Task: estimate the transition-state theory on rev-vdW-DF2//r2SCAN+rVV10 (no better than guessing on published processes) result for the initial uptake of MoCl5 with no inhibitor on Si(100)-(2×1), with one H on each dimer atom versus amorphous SiO2 with 4.1 OH per nm² (precursor at 10 Pa) (remark: this method missed its lab check on sticking probabilities; first steps on ideal surfaces, not a film's selectivity; one patch of a glass that a learned potential made; the slab has a lower form; this approach missed its lab check on selectivity; uptake on SiO2 may be too low).
Answer: log10 of the uptake rate on H-terminated Si normalized to that on SiO2 at 250 °C -2.9, log10 of the uptake rate on H-terminated Si normalized to that on SiO2 at 400 °C -2.1 and log10 of the uptake rate on H-terminated Si normalized to that on SiO2 at 550 °C -1.6